Crystal	Symmetry	System	measured	Theory	Remark	Result
cubic N4 Zr3	Fd-3m, no. 227	-	N4 Zr3 (phase not stated): band gap = 2.2 eV (approximate value)	PBEsol	-	computed band gap 0.50 eV
CrAg2	Cmcm	on the lattice of CrPt2	-	r2SCAN	-	magnetic moment 1.38 μB/atom
trigonal Mo2 N4 Nb1 Ti1	P-3m1, no. 164	-	-	r2SCAN	doubtful: the average over energy may be far from the value at the Fermi level itself, and can even change the other way	density of states within about 0.4 eV of the Fermi level 0.527 states/eV per atom
tetragonal In4 Sc5 Sn1	P4/mmm, no. 123	-	-	OFR2	-	computed band gap 0.00 eV
tetragonal Al1 Mg2 Na1 Te4	I-42m, no. 121	-	-	r2SCAN	-	electron effective mass 0.21 m_e
orthorhombic Ga1 O3 Sc1	Pmn21, no. 31	-	-	r2SCAN	-	volume 11.1 Å³/atom
rhombohedral Lu1 O2 Rb1	R-3m, no. 166	-	-	PBEsol	-	computed band gap 0.50 eV
rhombohedral Cl3 Na1	R-3m, no. 166	-	-	PBEsol	-	volume 29.1 Å³/atom
rhombohedral Al1 Ba2 Ir1	R3m, no. 160	-	-	MACE-MPA-0 (machine-learned potential)	-	bulk modulus 15 GPa
ZnBe2S3	Cc	-	-	HSE06	-	density 3.115 g/cm³; mean distance to the nearest neighbour 2.134 Å; lattice constant a 6.157 Å; lattice constant b 10.71 Å; lattice constant c 6.140 Å; β of the conventional cell 109.0 °
orthorhombic O2 Pb1	Pnma, no. 62	+3% strain along [010], no Poisson relaxation	-	r2SCAN	doubtful	energy relative to the unstrained cell 6.173 meV/atom
C8H32N4O16P4	I-4	-	-	r2SCAN+D3(BJ)	-	volume 8.7 Å³/atom
Sr2Ir2Al7Cd	P2/m	-	-	PBEsol	without LO-TO splitting	highest zone-center phonon 467 cm-1
Zn3Hg2S4Se	I-4m2	-	-	Stillinger-Weber (force field)	-	elastic constant C44 20.20 GPa; Poisson's ratio (Hill average) 0.370; longitudinal speed of sound in a polycrystal 4.055 km/s; transverse speed of sound in a polycrystal 1.841 km/s; elastic Debye temperature 219.7 K
monoclinic As1 Sc4 Se4	C2/m, no. 12	-	-	PET-OMAD-S (machine-learned potential)	-	bulk modulus 58 GPa
Hg2ZnSeTe2	P3m1	-	-	r2SCAN+D3(BJ)	-	volume 30.6 Å³/atom
Tl2CdZnF6	Fm-3m	-	-	PBEsol	-	lowest optical phonon at the zone centre (negative if imaginary) -31.33 cm⁻¹
orthorhombic Ba1 Ca2 Zn11	Immm, no. 71	-	-	r2SCAN	-	longest distance from Zn to its first shell of neighbours 3.138 Å
VAu4	C2/m	-	-	PET-OMat-S (machine-learned potential)	-	volume 17.1 Å³/atom
monoclinic Mo1 O8 Sr1 V2	C2/m, no. 12	-	-	HSE06	-	largest spin moment on one atom 1.520 μB
PdNiCu3	C2/c	-	-	HSE06	-	computed band gap 0.00 eV
FrKNaSb	P-3m1	-	-	r2SCAN	-	volume 43.6 Å³/atom
rhombohedral Mo1 S3 Se1 W1	R3m, no. 160	-	-	GFN1-xTB (tight binding)	doubtful: it relaxed to a cell whose proportions differ from the given one's by over 8%	volume 17.5 Å³/atom
BaSrPbF6	Imm2	+2% uniaxial strain along [100]	-	r2SCAN	-	energy relative to the unstrained cell 1.350 meV/atom; uniaxial stress, positive in tension 1.451 GPa